PBEsol predicts that LiGdAg2 (space group P4/mmm, tetragonal) has a near-Fermi-level density of states (DOS, window half-width ≈ 0.4 eV) of 1.041 states/eV per atom, a spin polarisation in the vicinity of the Fermi level of -40.52 % and a largest single-site spin moment (m_max) of 6.905 μ_B.

LDA gives SeS3 (space group Im-3m, cubic) a near-Fermi-level density of states (DOS, window half-width ≈ 0.4 eV) of 0.467 states/eV per atom.

optB86b-vdW predicts that a P-for-Sb substitution (P(Sb)) in A15 Ti3Sb (P doping level: 25%) has a near-Fermi-level density of states (DOS, window half-width ≈ 0.4 eV) of 1.272 states/eV per atom.

PBEsol predicts that Sr4Sb4BiP3 (space group I4mm, tetragonal) has a near-Fermi-level density of states (DOS, window half-width ≈ 0.4 eV) of 0.277 states/eV per atom.